First-principles data

## Ta3Co2Rh3 (Cmmm)
DFT-PBEsol results
atomic volume: 14 A^3/atom

## Ag2CuAsSe4 (I-4)
HSEsol results
electron band mass: 0.07 mₑ

## TaV (P4/nmm), 2 + 2 superlattice
DFT-HSE06 results
calculated bandgap energy: 0.0 eV

## Sn5GeSi3C3 (Cm)
MACE-MPA-0 (machine-learned potential) results
bulk modulus: 90 GPa

## Ti2AgAl3 (P2/m)
SCAN results
DOS within ~0.4 eV of EF: 0.472 states/eV per atom

## ordered Mg0.5Zn0.5S0.75Te0.25 (Amm2), -1.2% uniaxial strain along [010]
DFT-PBEsol results
atomic volume: 23 A^3/atom

## Cu2TlGaS4 (I-4)
DFT-HSE06 results
E_f: -0.5 eV atom⁻¹

## NbTaC2 (P4mm)
PET-OMAD-S (machine-learned potential) results
E_f: -0.7 eV atom⁻¹

## Rb2Na3LiH6 (C2)
PBEsol+D3(BJ) results
remark: doubtful: it includes the strain energy of another functional's geometry
mixing energy relative to RbNa2H3 and RbLi2H3 in the Immm structure: 10.56 meV atom⁻¹

## MgAl2Se4 (I-42m)
WC results
E_f: -0.9 eV atom⁻¹

## ordered In0.25Ga0.5Al0.25P (I-42m)
rVV10 results
min. optical phonon freq. at Γ (imag. as negative): 88.08 cm-1

## Al2B6N5P3 (P3m1)
PET-OMAD-S (machine-learned potential) results
Voigt–Reuss–Hill shear modulus: 128.1 GPa
isotropic Young's modulus in the Voigt–Reuss–Hill (VRH) scheme: 318.3 GPa
elastic stiffness constant C11: 340.2 GPa
elastic stiffness constant C12: 143.0 GPa
elastic stiffness constant C13: 80.76 GPa
elastic stiffness constant C33: 592.1 GPa

## PbCdSe2 (R3m)
r2SCAN+rVV10 results
min. optical phonon freq. at Γ (imag. as negative): 27.33 cm-1

## Ba2Mn3As2O2 (I-4m2)
DFT-HSE06 results
E_f: -1.6 eV atom⁻¹

## YRh2Sn (I4/mmm), +1.5% shear strain between [110] and [001]
DFT-r2SCAN results
⟨dNN⟩: 2.852 angstrom
minimum first-shell coordination distance d_min of Sn: 2.850 angstrom
maximum distance from Sn to its first-shell neighbors: 3.563 angstrom

## TeSe2 (R-3m), +1% uniaxial strain along [1-100]
DFT (LDA) results
strain energy Es: 0.503 meV atom⁻¹
uniaxial stress (tension positive): 0.605 GPa